Simulation summary

wz-ZnO with a cation-site Mg concentration of 50%, (0001) film, -1% biaxial strain, one Zn₂₄Mg₂₄O₄₈ SQS by r2SCAN meta-GGA (remark: not checked against measurements) → square of the thickness-mode electromechanical coupling factor k_t 11.0 %
Rh(acac)3 adsorbed on Rh(111) precovered with 7.6 H per nm², 1.57 nm² cell, acac: acetylacetonate by r2SCAN+rVV10//rev-vdW-DF2 (remark: the same calculation in rev-vdW-DF2 missed its lab check on clean surfaces; the slab's lower magnetic state isn't used) → adsorption energy E_ads (negative = bound) -3.07 eV, adsorption energy relative to that on the clean surface (positive = destabilized) 0.20 eV
oxygen vacancy in amorphous In–Ga–Zn–O (In:Ga:Zn = 4:2:3) by HSE06 (relaxed in HSE06) (remark: a learned potential made the glass; not checked against measurements; the RPA puts such levels lower in energy) → inter-sample standard deviation of the +2/0 thermodynamic charge transition level, between the lowest-energy sites of each charge state 0.11 eV
anatase titanium dioxide, substitutional iron impurity at the titanium site, charge -2, spin 2, about D2d symmetry, nucleus: Ti with 6 O at 1.83 to 2.00 Å, 3.75 Å from the atom with the most spin, mean of 4 alike by PBEsol on HSE06 geometries → ∫(ρ↑ − ρ↓) dV over the atom's Voronoi cell 0.009 electrons
bare beta-Si₃N₄(0001), reaction HfCl4 → HfCl3* + Cl* (dissociative adsorption), in-plane supercell area 1.50 nm² by HSE06-D3(BJ)//r2SCAN+rVV10 (remark: r2SCAN+rVV10 missed its lab check on barriers; a higher saddle may lie on the way; other bonds change too; the saddle covers only a later part of the step) → activation energy from the start of the reaction path 1.66 eV, E_TS relative to separated reactants -4.04 eV, activation energy of the reverse reaction 2.21 eV
amorphous indium gallium zinc oxide with an atomic ratio of In:Ga:Zn = 1:2:1, O atom (bonded to 1 In and 2 Ga; 2.71 Å from the defect) at an O vacancy holding one H (charge -1; as H on metal; the missing O was bonded to 3 In and 1 Ga; nearest metals Ga at 2.3 Å, In at 2.3 Å, In at 2.4 Å, In at 2.5 Å and Zn at 3.1 Å) by HSE06 on r2SCAN geometries (remark: such values missed their lab check; a learned potential made the glass; it may ionize in a larger cell; metals trap two of the electrons, and in HSE06 such forms are almost never as stable as charge +1; includes a lasting rearrangement of the glass) → NQCC C_Q for ¹⁷O 6.08 MHz
Ru(acetylacetonato)3 on (0001)-oriented Ru with predeposited Si at an areal density of 12.6 atoms/nm², 1.59 nm² cell, acac: acetylacetonate by r2SCAN+rVV10//rev-vdW-DF2 (remark: the same calculation in rev-vdW-DF2 missed its lab check on clean surfaces; the surface itself rearranges; an adsorbed state may be short-lived; the layer has a lower arrangement that the search missed; the search may have missed a lower arrangement of the layer; it binds differently on the clean surface) → adsorption energy relative to that on the clean surface (positive = destabilized) 2.81 eV
Hf adatom on free-standing monolayer 2H-MoTe₂ by dielectric-dependent range-separated hybrid r2SCAN (remark: the defect holds the carrier little better than the perfect sheet does; the same atoms are lower as another defect; such values missed their lab check) → acceptor ionization energy (0/-) 1.73 eV, (0/-) CTL below the CBM 0.18 eV, (0/-1) charge transition level relative to the vacuum level -3.67 eV
gaseous Se(SH)2, name: bis(sulfanyl)selenium by r2SCAN-D4//ωB97X-D3(BJ) (remark: not checked against measurements) → vertical ionization energy 9.24 eV, adiabatic ionization energy 8.42 eV, AEA 1.37 eV, VDE of the anion 2.45 eV
Ge(100)-2×1 saturated with one SH and one H per dimer (SH groups aligned on one side of the row), band of the Ge-H stretch of GeH bonded to three Ge (4 modes per cell), 1.3 nm² per periodic cell by DFT (PBEsol) → avg. bond length (stretching bonds) 1.547 Å
amorphous In-Ga-Zn oxide (In:Ga:Zn = 1:1:2), In atom (bonded to 5 O; to 6 O without the defect; 3.28 Å from the defect) at an O vacancy (charge +2; the missing O was bonded to 2 In and 2 Zn; nearest metals Zn at 1.7 Å, In at 2.6 Å, Ga at 3.0 Å, Zn at 3.1 Å and Zn at 3.2 Å) by LAK on r2SCAN geometries (remark: such values missed their lab check, which had only other elements; a learned potential made the glass; includes a lasting rearrangement of the glass) → ¹¹⁵In quadrupole coupling C_Q (eQV_zz/h) 190 MHz
bare Co(0001), surface Co atom (bonded to H and 9 Co, and to Si of the adsorbate; 0.1 Å above the adsorbate-free surface's top heavy atom; one of 4 alike) beside reacted Si2H6 (split into H4Si2 (on Co) and 2 × H (on Co)), coverage 1.19 per nm² by RPBE ΔSCF on r2SCAN+rVV10 geometries (remark: its lab check passed, but had no case like this; its calibration, in a metal, may not carry over; other products may be lower; about the mean of a spin-split line) → Co 2p3/2 core-electron binding energy (CEBE) from E_F on a scale anchored to one measured line 778.26 eV